Simulation summary

According to HSEsol, monoclinic HgZn3S4 [Pm] has a calculated widest gap in the density of states around E_F of 2.178 eV and a calculated energy separation between the highest filled and lowest empty states of 2.178 eV.
At the r2SCAN level, Pb_Sn in tetragonal Sc2Pd2Sn [P4/mbm] (substituted fraction x = 1/6) shows a density of states within about 0.4 eV of the Fermi energy of 0.544 states/eV per atom.
At the r2SCAN level, A15 Nb3Pt shows a density of states within about 0.4 eV of the Fermi energy of 1.064 states/eV per atom.
At the HSE06 level, N substituting for P in CdSiP2 [I-42d] (1 in 16) (remark: doubtful: it includes the strain energy of another functional's geometry) shows an energy of substitution of 0.34 eV.
According to TASK, monoclinic Zr6N5 (110) [C2/m] (13.9 Å thick film) has a density of states within about 0.2 eV of the Fermi energy of 0.378 states/eV per atom.
At the PBEsol level, a (010)-oriented surface of monoclinic HZO (HfZrO4) [Pc] (10.1 Å thick film) shows a calculated E_g of 3.43 eV.
At the BLYP level, S_Se in chalcopyrite silver aluminum selenide [I-42d] (substituted fraction x = 1/16) (remark: doubtful: it includes the strain energy of another functional's geometry) shows an energy of substitution of -0.24 eV.
According to LDA, a neutral As vacancy (site 5 of 6) in InAl7As8 [Pmm2] (32-atom cell, from the pure elements) (remark: doubtful: it includes the strain energy of another functional's geometry) has an E_f of 4.22 eV.
At the PET-OMat-S (machine-learned potential) level, rhombohedral W4Ni9 [R-3m] (remark: without LO-TO splitting) shows a highest-frequency Γ mode without LO–TO splitting of 421 cm^-1.
At the PBEsol level, the (110) surface of AuCu8 [I4/mmm] (10.9 Å film) shows an electron work function of 4.60 eV.
At the HSE06 level, trigonal TiSiC2 (11-20) [P3m1] (8.1 Å thick film) shows a calculated E_g of 1.79 eV.
At the HSE06 level, rhombohedral IrCu3 [R-3m] shows a density of states within about 0.2 eV of the Fermi energy of 0.375 states/eV per atom.
At the r²SCAN+D3(BJ)-ATM+SOC level, ZrNb3N4 [P-6m2] (remark: doubtful: it includes the strain energy of another functional's geometry) shows a ΔE_f of -1.49 eV atom⁻¹.
At the r²SCAN+SOC level, HfPo [P63/mmc] (remark: doubtful) shows an average electron speed at the Fermi level of 3.467 10⁵ m/s.
According to HSE06, the (100) surface of La2Ni2Zn [Immm] (4.3 Å film) has an electron work function of 2.77 eV.
At the MS0 level, Sr_Rb (5-fold site) in monoclinic Rb2SiS3 [C2/m] (substituted fraction x = 1/12) (remark: doubtful: it includes the strain energy of another functional's geometry) shows an energy of substitution of 0.78 eV.
According to PET-MAD-S 1.6 (machine-learned potential), V_Ba× (14-fold site) in tetragonal Ba5Ge2Bi [I4/mcm] (32-atom cell, chemical potentials of the pure elements) has an E_f of 0.60 eV.
According to HISS, rhombohedral Cu5Sn [R32] has a density of states within about 0.4 eV of the Fermi energy of 0.212 states/eV per atom.
At the r²SCAN+D3(BJ) level, V_Pt× (site 1 of 2) in trigonal ZrTa2Pt2Se10 [P3m1] (45-atom cell, chemical potentials of the pure elements) shows an E_f of 3.42 eV.
At the PBEsol level, a neutral Ir vacancy (next to 8 Al, 5 Ir and 1 Pt) in Ir3PtAl4 [P4/mmm] (32-atom cell, from the pure elements) shows an E_f of 1.94 eV.
According to HISS, a (010)-oriented surface of monoclinic strontium tungstate (SrWO4) [P2/c] (5.8 Å thick film) (remark: doubtful: it includes the strain energy of another functional's geometry) has a surface energy of 0.42 J m⁻².
According to LDA, V_S× (site 2 of 2) in triclinic HgGa2S2Se2 [P1] (35-atom cell, chemical potentials of the pure elements) (remark: doubtful: it includes the strain energy of another functional's geometry) has an E_f of 2.55 eV.
At the r2SCAN level, the (10-11) surface of RuNi2Cu2 [R-3m] (6.6 Å film) shows a surface energy of 2.34 J m⁻².
At the r²SCAN+rVV10+SOC level, a substitutional vanadium impurity at the niobium site in monoclinic niobium diarsenide (NbAs2) [C2/m] (substituted fraction x = 1/16) (remark: doubtful: it includes the strain energy of another functional's geometry) shows an energy of substitution of 0.72 eV.